Compound, Symmetry, System, Functional, Remark, Result
CaBi2O6, #162, -1% isotropic strain within the (10-10) plane, r2SCAN, doubtful, directionally averaged hole effective mass (harmonic mean) 3.527 mₑ
BiAs3Se6, #11, "(001) plane strained biaxially by +1.5%, remaining dimensions unchanged", PBEsol, -, directionally averaged hole effective mass (harmonic mean) 0.561 mₑ; total energy per atom referenced to zero strain 3.040 meV atom⁻¹; average in-plane stress (tensile positive) 1.392 GPa
YNaSn2S4, #10, -, EV93, -, directionally averaged hole effective mass (harmonic mean) 0.436 mₑ
ordered Cd0.2Hg0.2Zn0.6Se, #160, -, r2SCAN, -, directionally averaged hole effective mass (harmonic mean) 0.239 mₑ
ordered PbZnS0.5Se1.5, #156, -, PBEsol, -, directionally averaged hole effective mass (harmonic mean) 0.450 mₑ
ScY2AlGaN5, #8, -, r2SCAN, -, directionally averaged hole effective mass (harmonic mean) 1.909 mₑ
CdZrF6, #67, using the PbZrF6 cell parameters, r2SCAN, -, directionally averaged hole effective mass (harmonic mean) 2.060 mₑ; median optical transition energy 10.62 eV
C4H12Br4FeAs, #216, sheared by +4.5% between the [001] and [110] axes, HSE06+D3, doubtful, directionally averaged hole effective mass (harmonic mean) 1.264 mₑ
C2HgN2Se2, #12, at p = 1 GPa, GLLB-SC, -, directionally averaged hole effective mass (harmonic mean) 1.052 mₑ
ordered Mg0.5Hg0.5Te, #31, "+1.5% uniaxial deformation along [010], cell otherwise fixed", rSCAN, -, directionally averaged hole effective mass (harmonic mean) 0.449 mₑ; total energy per atom referenced to zero strain 1.385 meV atom⁻¹; stress along the uniaxial loading direction (positive for tension) 0.862 GPa
ordered Y3Sc0.5Ga0.5N4, #10, "(001) plane strained biaxially by +3%, remaining dimensions unchanged", r2SCAN, -, directionally averaged hole effective mass (harmonic mean) 0.416 mₑ; total energy per atom referenced to zero strain 30.65 meV atom⁻¹; average in-plane stress (tensile positive) 11.51 GPa
Na2CdMnCl6, #146, -, r2SCAN, doubtful, directionally averaged hole effective mass (harmonic mean) 1.434 mₑ
CaAt2, P-3m1, +3% biaxial strain in the (0001) plane, LDA, -, directionally averaged hole effective mass (harmonic mean) 0.548 mₑ
C6Cl4S4, #14, uniaxial strain ε = +1.2% along [001], r²SCAN+D3(BJ), -, directionally averaged hole effective mass (harmonic mean) 2.865 mₑ; total energy per atom referenced to zero strain -0.045 meV atom⁻¹; stress along the uniaxial loading direction (positive for tension) 0.016 GPa
CdAl4Sb4Se, #160, "+2.4% uniaxial deformation along [11-20], cell otherwise fixed", r2SCAN, -, directionally averaged hole effective mass (harmonic mean) 0.217 mₑ; total energy per atom referenced to zero strain 4.907 meV atom⁻¹; stress along the uniaxial loading direction (positive for tension) 2.228 GPa
Pb3Mg2S5, #139, -, PBEsol, -, directionally averaged hole effective mass (harmonic mean) 0.191 mₑ
S, #67, -, PBEsol+D3, -, directionally averaged hole effective mass (harmonic mean) 0.839 mₑ
N2O, #62, sheared by +3.38% between the [001] and [100] axes, GLLB-SC, doubtful, directionally averaged hole effective mass (harmonic mean) 4.725 mₑ
NiTa2Cl12, #2, uniaxial strain ε = -1.2% along [100], r²SCAN+rVV10, doubtful, directionally averaged hole effective mass (harmonic mean) 3.709 mₑ
Cd4BeS5, #119, -, PBEsol, -, directionally averaged hole effective mass (harmonic mean) 0.335 mₑ; Hill shear modulus 21.30 GPa; Young's modulus (Voigt–Reuss–Hill average) 57.75 GPa; elastic constant C11 96.99 GPa; elastic constant C12 39.09 GPa
Pb5GeO8, #2, +1% isotropic strain within the (001) plane, r²SCAN+rVV10, doubtful, directionally averaged hole effective mass (harmonic mean) 2.038 mₑ
Ag3TlZrS4, #215, +0.5% isotropic strain within the (001) plane, r2SCAN, -, directionally averaged hole effective mass (harmonic mean) 0.818 mₑ; total energy per atom referenced to zero strain 0.219 meV atom⁻¹; average in-plane stress (tensile positive) 0.300 GPa
C12H4N2Te2, #2, -, rVV10, doubtful, directionally averaged hole effective mass (harmonic mean) 2.592 mₑ
Cd6S2SeTe3, #8, "(001) plane strained biaxially by +2%, remaining dimensions unchanged", MS2, -, directionally averaged hole effective mass (harmonic mean) 0.223 mₑ; total energy per atom referenced to zero strain 6.735 meV atom⁻¹; average in-plane stress (tensile positive) 1.932 GPa
PtTl2F6, P-3m1, -, PBEsol, doubtful, directionally averaged hole effective mass (harmonic mean) 2.609 mₑ
CdInGaGeN4, #82, uniaxial strain ε = -3% along [100], PBEsol, -, directionally averaged hole effective mass (harmonic mean) 0.264 mₑ; total energy per atom referenced to zero strain 4.653 meV atom⁻¹; stress along the uniaxial loading direction (positive for tension) -3.552 GPa
Pb2Ge3O8, #12, -, r2SCAN, doubtful, directionally averaged hole effective mass (harmonic mean) 0.849 mₑ
IBr3, #2, -, TASK, -, directionally averaged hole effective mass (harmonic mean) 2.246 mₑ
NaLi2LaP2, #164, -, PBEsol, -, directionally averaged hole effective mass (harmonic mean) 0.488 mₑ
Pt3PdS8, #166, -, LDA, -, directionally averaged hole effective mass (harmonic mean) 0.969 mₑ
KLiCrO4, I-4, "+2% biaxial strain in the (001) plane, other dimensions held", vdW-DF-C09, doubtful, directionally averaged hole effective mass (harmonic mean) 6.055 mₑ
ordered In0.4Al0.6P, #160, -2% isotropic strain within the (0001) plane, LDA, -, directionally averaged hole effective mass (harmonic mean) 0.291 mₑ